Computed values

* SnCdPbTe₃ (100) (space group Imm2, #44), film thickness 6.6 Å: PBEsol surface energy 0.50 J/m²
* ordered Cd₀.₆Hg₀.₄Te (space group Cm, #8), P substituting for Te (P_Te) (site 2 of 5), 1-in-15 replacement: r2SCAN lattice constant a 15.28 Å, lattice constant b 4.611 Å, lattice constant c 11.27 Å, mean distance from the doped site to its 4 nearest neighbours 2.502 Å, change in volume per atom -2.474 %
* MgBaS₂O₈ (space group R3̄, #148), neutral Ba vacancy (V_Ba), 48-atom cell, μi = μi(pure element): r2SCAN+D3(BJ) defect formation energy 12.36 eV
* ordered GaP₀.₆₂₅Sb₀.₃₇₅ (space group R3, #146), neutral native P interstitial (Pᵢ), 32-atom cell, μi = μi(pure element): PBEsol defect formation energy 1.82 eV